{"formula": "C6H6N4S4", "sg": "C2/c", "xc": "r²SCAN+rVV10", "average net Bader charge per C atom [e]": 0.27, "average net Bader charge per H atom [e]": 0.07, "average net Bader charge per N atom [e]": -0.76, "average net Bader charge per S atom [e]": 0.25}
{"formula": "K₃Cu₂PdF₉", "sg": "P4/mmm", "xc": "r²SCAN+U", "volume per atom [Å^3/atom]": 13.9}